DFT results

monoclinic HfO2(-111) hydroxylated to 2.3 bridged and 2.3 terminal OH groups/nm², Cl atom (bonded to W; accepting an H bond from O; one of 2 alike) of intact adsorbed WCl6, surface concentration Γ = 0.76 nm⁻² by r2SCAN ΔSCF on r2SCAN+rVV10 geometries (remark: not checked against measurements; at best metastable, as a reacted form is lower; a bond of the surface opens) => ΔBE_initial(Cl 2p3/2) vs. Cl bonded to W in WCl6(g) -0.59 eV
adsorbate-free Ta (110) facet, Cl atom (in Cl3Hf; bonded to Hf) of the adsorbed product of the step HfCl4 → HfCl3* + Cl*, surface concentration Γ = 0.81 nm⁻² by r2SCAN ΔSCF on r2SCAN+rVV10 geometries (remark: not checked against measurements; the product may have lower forms) => Cl 2p3/2 BE shift, initial-state part (adsorbate-free surface WF added, reference: Cl bonded to Hf in gas-phase HfCl4) -0.21 eV